DFT results

crystal & case & functional & remark & result \\
\hline
Cu2O(100) with 5.6 bridging OH/nm² (model of native copper oxide) & reaction [C5H7O2]* + Hf(NMe2)4 → NMe2* + [C5H7O2]Hf(NMe2)3* (Hf(NMe2)4 = tetrakis(dimethylamido)hafnium) at a full inhibitor layer of acetylacetone (enol) (bound by Hacac + OH* → C5H7O2* + H2O; 2.8 per nm²), in-plane cell area 1.43 nm² & rev-vdW-DF2//r2SCAN+rVV10 & not checked against measurements; a surface atom is drawn up, over an unknown barrier; in the adsorbed product the ligand only bridges to the surface & energy change of reaction from isolated reactants to adsorbed products 0.19 eV \\
a bilayer of H-MoSTe (S-Mo-Te from the bottom) on WSe2 in AbA CaC stacking & sites lettered from the bottom, anions in capitals, strained to a common lattice & HSE06-D3(BJ) on r2SCAN+rVV10 geometries & not checked against measurements & potential step ΔV (upper minus lower vacuum) 1569.3 mV \\